First-principles data

At the PBEsol level, the band of the antisymmetric C-H stretch of CH2 bonded to C and N (mixed with the antisymmetric C-H stretch of CH3 bonded to N; one mode per cell) at the reacting site after the step (O)2Hf(NEtMe)2* + H2O → (O)2Hf(NEtMe)(OH)* + HNEtMe (earlier: Hf(NEtMe)4 binds at O-H and loses NEtMe as HNEtMe, then the grafted group loses NEtMe as HNEtMe to another O-H) on a-SiO$_2$ surface at a coverage of 4.1 OH/nm² (cell area 1.5 nm²) (remark: not checked against measurements; one small patch, and a learned potential made the glass; the product may have lower forms; rough, from few k-points) shows a total in-plane IR intensity per cell (both components added) of 13 km/mol.